Crystal, Case, Method, Remark, Gibbs free energy change for the reaction at 25 °C [kJ/mol], Reaction electronic energy [kJ/mol]
aqueous reaction with reactants HF and GeF2(OH)(SiH3) and products GeF3(OH) and SiH4, "1 M in pure H2O, no dissociation, no explicit solvent waters", ωB97M-V/SMD//B3LYP-D4, checked against only a few measurements; the continuum hydrates HF too weakly, -13.9, -7.0